| crystal | system | functional | remark | initial-state chemical shift of the Ga 1s binding energy from its mean in the defect-free film [eV] | initial-state gallium 1s core-electron binding energy minus that of the same atom without the defect [eV] |
|---|---|---|---|---|---|
| amorphous InGaZnO4 | Ga atom (bonded to 5 O; 3.89 Å from the defect) at an O vacancy holding one H (charge +1; as H on metal; the missing O was bonded to 2 In and 1 Zn; nearest metals In at 2.1 Å, In at 2.1 Å, Zn at 2.3 Å, Ga at 2.9 Å and Zn at 3.1 Å) | DFT (r2SCAN) | not checked against measurements; a learned potential made the glass; the structure isn't a minimum in HSE06; without the cell's charged background, about 0.2 eV higher per unit of positive charge; with the core hole its sign may differ | -0.18 | 0.07 |